First-principles data

r²SCAN+U run on (011) orthorhombic gallium ferrite surface (remark: may be polar) finished: surface formation energy = 1.20 J/m^2
r²SCAN+rVV10 run on (112) CdSiBi2 surface (No. 122) finished: surface formation energy = 0.52 J/m^2